Simulation summary

Crystal  Space group  System  Functional  Remark  Result
a-Ta$_2$O$_5$ (4.7 OH/nm²) after the reaction O-H* + Ru(tmm)(CO)$_3$ → O-Ru(CO)$_3$(tmm·H)*  -  H2 adsorbed, 1.27 nm² supercell  transition-state theory on ωB97M-V//r²SCAN+rVV10  not checked against measurements; one patch of a glass that a learned potential made; the slab has a lower form  Arrhenius activation energy E$_a$,des for desorption of the intact molecule, T = 250 °C 0.29 eV; base-10 logarithm of the rate constant for desorption of the intact molecule in s⁻¹ at 150 °C 9.1; base-10 logarithm of the rate constant for desorption of the intact molecule in s⁻¹ at 250 °C 9.8; base-10 logarithm of the rate constant for desorption of the intact molecule in s⁻¹ at 350 °C 10.2; base-10 logarithm of the rate constant for desorption of the intact molecule in s⁻¹ at 450 °C 10.5
second transition state in the aqueous cleavage of the Si-N bond of Si(OPO(OH)2)(OH)2-NHSiH3 (a cluster model of nitride in phosphoric acid) by OH⁻  -  3 further explicit waters, etchant at 1 mol/L, associative path; at this point: Si-N breaks  B3LYP-D4/C-PCM  -  d(Si–N) for the bond to the leaving group 2.487 angstrom; imaginary frequency magnitude 148 cm⁻¹
CsCl-type CaCd  -  relaxed using the r2SCAN functional  r²SCAN + spin-orbit coupling + Boltzmann transport with a constant mean free path  not checked against measurements  transverse orbital magnetoresistance ratio averaged over three axes for field times mean free path of 100 T nm 1.5 %; transverse orbital magnetoresistance ratio averaged over three axes for field times mean free path of 1000 T nm 29 %; longitudinal Lorentz-force magnetoresistance Δρ/ρ$_0$ (three-axis mean, B × mean free path = 100 T nm) 0.20 %; longitudinal Lorentz-force magnetoresistance Δρ/ρ$_0$ (three-axis mean, B × mean free path = 1000 T nm) 4.5 %
the gas-phase reaction GeCl → Ge + Cl  -  -  CCSD(T)//PBE0-D3(BJ)  -  DH_298 (bond dissociation enthalpy) 377.5 kJ mol⁻¹
AlAs  F-43m, no. 216  O_As at the (110) APB, after a lateral shift from the ideal structure, charge state +1  r²SCAN  not checked against measurements; the reference site may not be converged; the charge may not stay on the guest  E$_{seg}$ at the site nearest the fault plane, negative for binding -0.594 eV
non-crystalline In–Ga–Zn oxide with [In]:[Ga]:[Zn] = 2:1:1  -  In atom (bonded to 5 O; 3.87 Å from the defect) at interstitial H (charge -1; as H on metal; nearest metals Zn at 1.5 Å, Ga at 2.1 Å, In at 2.6 Å, In at 3.2 Å and Ga at 3.5 Å)  r²SCAN  such values missed their lab check, which had only other elements; a learned potential made the glass; usually not the lowest form at this charge  indium-115 quadrupolar coupling C_Q -174 MHz; quadrupole asymmetry parameter η 0.40
Mo2C  Pbcn  dissolved Al, rich limits set by the pure elements or spontaneous vacancies, ignoring other compounds  PBEsol on r²SCAN geometries  the same calculation in r2SCAN missed its lab check  equilibrium E$_a$ for Mo-vacancy-assisted diffusion from the ground-state site, Mo-rich 5.57 eV; Q (V_Mo mechanism, equilibrium, C-rich, from the most stable site) 5.27 eV
SiO$_2$  -  O recoil, α-quartz phase, one run, 35.7 eV primary knock-on atom with 2 bonds to Si, 180 atoms, T = 0 K, initial velocity along [-0.37 -0.63 1 -0.83] at 23° to one of its bond vectors, aimed 0.6 Å off the Si atom 1.5 Å ahead  r²SCAN molecular dynamics  -  PKA displacement at t = 2.71 fs 0.53 angstrom; PKA displacement at t = 3.84 fs 0.70 angstrom; PKA displacement at t = 5.88 fs 0.87 angstrom; PKA displacement at t = 8.65 fs 1.02 angstrom; PKA displacement at t = 12.55 fs 1.28 angstrom; PKA displacement at t = 19 fs 1.72 angstrom
freestanding ZnO thin film with (11-20) orientation and 11 cation layers derived from the wurtzite structure (P63mc)  -  before adsorption  one-shot HSE06 on r²SCAN+rVV10 orbitals and geometries  not checked against measurements; the k-mesh can miss a band edge  E$_{vac}$ − E$_{VBM}$ averaged over both surfaces 7.30 eV; electron affinity E$_{vac}$ − E$_C$ (avg. of both sides) 4.56 eV; computed VBM–CBM gap (counting any surface states) 2.75 eV
gas-phase dissociative ionization e⁻ + Mo(iPrCp)H → Mo(iPrCp)⁺ (rearranged) + H + 2 e⁻  -  -  ωB97M-V//ωB97X-D3(BJ)  not checked against measurements; a ground state's spin is unsure  reaction threshold energy from thermochemistry at 0 K 8.63 eV
AlN  P6$_3$mc, no. 186  wurtzite-type, uniaxial deformation normal to (0001) without Poisson relaxation  r²SCAN  -  ρv² of the slowest elastic wave at 15% elongation 24.6 GPa
non-crystalline In–Ga–Zn oxide with [In]:[Ga]:[Zn] = 10:1:1  -  In atom (with a share of the trapped electrons; neighbours O at 2.07, 2.17 and 2.32 Å; nearest metal Zn at 2.65 Å; 2.45 Å from the defect) at interstitial H (charge -1; as a hydroxyl; nearest metals In at 2.4 Å, In at 2.5 Å, In at 2.6 Å, In at 2.9 Å and In at 3.1 Å)  r²SCAN ΔSCF  not checked against measurements; a learned potential made the glass; it may ionize in a larger cell; metals trap two of the electrons, and in HSE06 such forms are almost never as stable as charge +1; without the cell's charged background, about 0.2 eV higher per unit of positive charge  In 3d XPS binding energy shift vs. the mean over In atoms in the defect-free film -0.46 eV
solid Si2H6O (SMILES [SiH3]O[SiH3])  -  molecular crystal, space group P212121, 4 formula units per primitive cell  r²SCAN-D4//rev-vdW-DF2  the same calculation in rev-vdW-DF2 missed its lab check on differences between like compounds  static sublimation energy without vibrational contributions 42.2 kJ mol⁻¹; Δ$_{sub}$H at 298 K 36.3 kJ mol⁻¹; DFT-D4 dispersion term in the electronic sublimation energy 22.9 kJ mol⁻¹
hydrogen–rhodium neutral-atom pair in isolation  -  lowest state found, referenced to the free atoms  scalar-relativistic ωB97M-V  not checked against measurements  potential energy of interaction with the atoms 0.25 Å apart 591.2 eV; potential energy of interaction with the atoms 0.3 Å apart 406.5 eV; potential energy of interaction with the atoms 0.35 Å apart 286.6 eV; potential energy of interaction with the atoms 0.4 Å apart 204.2 eV; potential energy of interaction with the atoms 0.45 Å apart 146.5 eV; potential energy of interaction with the atoms 0.5 Å apart 106.0 eV
gas-phase DEA reaction SeO$_2$Cl$_2$ + e⁻ → SeO$_2$Cl + Cl⁻  -  -  r²SCAN-D4//ωB97X-D3(BJ)  not checked against measurements  reaction threshold energy from thermochemistry at 0 K -1.64 eV
SrHgSn  P6$_3$mc, no. 186  relaxed using the r2SCAN functional  LAK + Boltzmann transport with a constant mean free path  the same calculation in r2SCAN missed its lab check; its Fermi surface is small, so slight doping could change this greatly  ordinary low-field Hall coefficient R$_H$ for B ∥ a at 295 K (negative for electrons) -18.4 ×10⁻¹⁰ m³/C; weak-field ordinary Hall constant at 295 K for a c-axis field (positive if hole-like) -180 ×10⁻¹⁰ m³/C; orientationally averaged weak-field ordinary Hall coefficient at 295 K -72.3 ×10⁻¹⁰ m³/C
A-La$_2$O$_3$  -  oxygen vacancy defect (v$_{O}$), charge -2, spin 1, on the O site with 4 La at a mean 2.39 Å, about C3v symmetry, nucleus: La with 6 O at 2.42 to 2.81 Å, with the most spin  HSE06  hardly checked against measurements for such a metal; the orbital term is left out, and may be large; the isotropic part lacks core polarization  ¹³⁹La A-tensor principal component (smallest in magnitude) 209 MHz; lanthanum-139 principal hyperfine constant A$_2$ (second largest in magnitude) 209 MHz; largest-magnitude principal value of the ¹³⁹La hyperfine tensor 221 MHz
an extra Li atom in amorphous Si4O5N2  -  mean over cells' lowest sites  r²SCAN  not checked against measurements; a learned potential made the glass; charge or spin leaves the guest in some cells  trap level E$_t$ − E$_v$ (+/0) 2.64 eV
O$_2$* → 2 O* on CH$_2$CHCH$_2$-precovered Rh(111) (2.0 CH$_2$CHCH$_2$/nm²)  -  surface cell area 1.01 nm²  rev-vdW-DF2  this method missed its lab check on clean surfaces' barriers  activation energy (E$_a$) relative to the adsorbed reactant state 0.06 eV; reverse activation energy relative to the separately adsorbed products 2.73 eV
amorphous InGaO_x (In/Ga = 2/1)  -  In atom (bonded to 6 O at 2.11 to 2.32 Å), pristine structure from quench run 2  r²SCAN with semicore states  such values missed their lab check, which had only other elements; a learned potential made the glass  indium-115 quadrupolar coupling C_Q -180 MHz
one Mn atom on free-standing monolayer h-BN with a single B vacancy, at 6% biaxial tension  -  as-landed position, N$_{sheet}$ = 71 with PBC  r²SCAN+rVV10  -  highest occupied eigenvalue aligned to the electrostatic vacuum potential on the atom's side -5.25 eV; LUMO energy referenced to vacuum at the atom-bearing face -4.17 eV
structurally rearranged NH$_2$- and NH-functionalized amorphous Si$_3$N$_4$ with fluorine in place of 1.7 NH$_2$ groups per square nanometer  -  reaction NH2(surface) + HF(g) → F(surface) + NH3(g), 1.16 nm² surface cell  HSE06//r²SCAN+rVV10  not checked against measurements; its edge-sharing tetrahedra may be unusually reactive; one patch of a glass that a learned potential made  ΔE$_r$ averaged over coverage from 0 to this value -1.06 eV; average reaction energy from 0.9 per nm² to this coverage -0.99 eV
bare (010) surface of NiSi (space group Pnma, b < a and b < c)  -  surface Si atom (bonded to 4 Ni and Si, and to C of the adsorbate; level with the adsorbate-free surface's top heavy atom) beside intact adsorbed acetylacetone (enol), at a coverage of 0.89/nm²  r²SCAN on r²SCAN+rVV10 geometries  the thin slab distorts; the surface is metastable, as it has a lower form  Si Bader charge (ground state) 0.84 e; final-state partial charge on Si from Bader analysis, including the charge of the core hole 0.01 e
gaseous GaMeBr2⁻  -  doublet, anion of: dibromo(methyl)gallium  ωB97X-D3(BJ)  -  R_Ga–C 2.012 angstrom; distance from the gallium centre to a ligand bromine atom 2.441 angstrom; angle subtended at Ga by two Br atoms 106 degrees; minimum bond angle θ(Br–Ga–C) 106 degrees; maximum Br-Ga-C angle 107 degrees